DFT results

DFT-r2SCAN gives a bismuth-on-lead substitution in magnesium lead tin telluride MgPbSn2Te4 (P2/m, No. 10) (1 in 4) (remark: doubtful) a substitution energy E_sub of 1.01 eV.